θ-MnN (uniaxially strained by +1.5% along [110]) was studied in r2SCAN meta-GGA, where its magnetic moment equals 0.00 μB per atom. Fe2 O5 Sr3 (space group Immm) (at 2 gigapascals) was studied in HSE06 hybrid DFT, where its magnetic moment equals 0.80 μB per atom. Within HSE06 hybrid DFT, Al2 Hf1 Mn3 (space group P4/mmm) (+5.4% shear, axes [100] and [001]) is found to have a magnetic moment of 1.84 μB per atom. Within GGA-PBEsol, Cr1 Ni5 (space group Cmmm) (fixed WNi₅ cell) is found to have a magnetic moment of 0.27 μB per atom. GeMoO4 (space group I41md) was studied in r2SCAN meta-GGA, where its magnetic moment equals 0.33 μB per atom. Mn1 Pt1 (space group P4/mmm) (uniaxially strained by -0.8% along [001]) was studied in LDA (VWN), where its magnetic moment equals 0.00 μB per atom. Within optB88-vdW, Al3 Mn1 Rh2 (space group P4/mmm) (-0.75% isotropic strain within the (001) plane) is found to have a magnetic moment of 0.37 μB per atom. Within r2SCAN meta-GGA, Mn3 N1 (space group P6₃22) (remark: not the ground state) is found to have a magnetic moment of 2.30 μB per atom. Within r2SCAN+D3(BJ), As2 Fe1 O1 (space group Pmc2₁) (uniaxially strained by -2.4% along [100]) is found to have a magnetic moment of 0.00 μB per atom. Cd1 Nd1 Ni4 (space group F-43m) was studied in LDA+U, where its magnetic moment equals 0.49 μB per atom. Within HSE06 hybrid DFT, Fe2 Ta1 Zr1 (space group P4/mmm) is found to have a magnetic moment of 0.76 μB per atom. Cu2 Mn1 Ni1 (space group I4/mmm) was studied in r2SCAN meta-GGA, where its magnetic moment equals 1.10 μB per atom.